Simulation summary

1. HfO2 (Pca21), Ti on Hf's site next to Zr on Hf's site, charge -1, spin 1/2, about C1 symmetry, nucleus: Zr with 7 O at 2.04 to 2.30 Å, part of the defect, 3.73 Å from the atom with the most spin: DD-PBE0 on HSE06 geometries (remark: the electron may be partly the host's own) N↑ − N↓ in the atom's Voronoi cell 0.005 electrons